Computed values

compound & space group & functional & result \\
\hline
CuO & P42/mmc & MS2 & density of states within about 0.2 eV of the Fermi energy 0.542 states/eV per atom; average electron speed at the Fermi level 3.052 10⁵ m/s \\
CoSiW & P3$_{1}$12, No. 151 & BLYP & density of states within about 0.2 eV of the Fermi energy 0.841 states/eV per atom \\